First-principles data

We ran r²SCAN on the (013) OsBeSi surface (Pnma, No. 62) and found that its specific surface energy is 2.6 J m-2.

We ran r²SCAN on the (110) surface of MgNiCr4S8 (I-4m2) and found that its specific surface energy is 0.7 J m-2.

When the (111̄) AuGaSe₂ surface (C2, No. 5) is calculated with r²SCAN, the specific surface energy is 0.2 J m-2.

When the (102) surface of ErFeC (P42/mmc) is calculated with r²SCAN, the specific surface energy is 1.7 J m-2.

When the (021) BiTaCl₈ surface (C2/c, No. 15) is calculated with r²SCAN+rVV10 (remark: perhaps lowered by a distortion), the specific surface energy is 0.1 J m-2.

When the (110) surface of Mo3B4O15 (Pm) is calculated with r²SCAN, the specific surface energy is 0.4 J m-2.

We ran r²SCAN on the (011) PbCl2-type strontium difluoride surface and found that its specific surface energy is 0.6 J m-2. In experiments on SrF2 (fluorite, Fm-3m), the surface energy is 0.42 J/m² (controlled cleavage).

When the (118) surface of Ta5Re2Os8Al5 (I4/mmm) is calculated with r²SCAN, the specific surface energy is 3.2 J m-2.

When the (111) face of diberyllium carbide (Be₂C) (Fm3̄m, No. 225) is calculated with r²SCAN, the specific surface energy is 1.5 J m-2.

We ran r²SCAN on the (112̄3) Ti₂Cu₃Al surface (P6₃/mmc, No. 194) and found that its specific surface energy is 2.0 J m-2.

We ran r²SCAN+rVV10 on the (0001) surface of MgTe (P63/mmc) and found that its specific surface energy is 0.2 J m-2.

We ran r²SCAN on the (202̄1) MnNi₂Ga₃ surface (P3̄m1, No. 164) and found that its specific surface energy is 1.3 J m-2.

When the (114) face of lithium manganese dioxide (LiMnO₂) (I4̄2d, No. 122) is calculated with r²SCAN, the specific surface energy is 0.7 J m-2.

We ran r²SCAN+rVV10 on the (001) NaSb surface (P2₁/c, No. 14) and found that its specific surface energy is 0.3 J m-2.

When the (10-1) surface of KSb (P21/c) is calculated with r²SCAN, the specific surface energy is 0.2 J m-2.

When the (210) WCoB surface (Pnma, No. 62) (treated as non-magnetic) is calculated with r²SCAN, the specific surface energy is 3.4 J m-2.

We ran r²SCAN on the (101̄0) V₁₂Cu₃Ga₅N₄ surface (R3, No. 146) and found that its specific surface energy is 2.5 J m-2.

We ran r²SCAN on the (011̄8) Ba₃Sb₂O₈ surface (R3̄m, No. 166) and found that its specific surface energy is 0.7 J m-2.

When the (100) surface of SrAg2Se2 (I41/amd) is calculated with r²SCAN (remark: may be polar), the specific surface energy is 0.5 J m-2.

When the (111) surface of Fe11Co2Pd3 (Pm-3m) is calculated with r²SCAN, the specific surface energy is 2.4 J m-2.

We ran r²SCAN on the (110) Bi₃ScMo₂O₁₂ surface (C2/c, No. 15) and found that its specific surface energy is 0.5 J m-2.

We ran r²SCAN on the (202̄3) face of manganese monogermanide (MnGe) (P6₃/mmc, No. 194) and found that its specific surface energy is 1.3 J m-2.

When the (0001) ZrMnBe₂B₂ surface (P3̄m1, No. 164) is calculated with r²SCAN, the specific surface energy is 2.4 J m-2.

We ran PBEsol on the (001) FeTh₂N₄ surface (I4/mmm, No. 139) and found that its specific surface energy is 1.5 J m-2.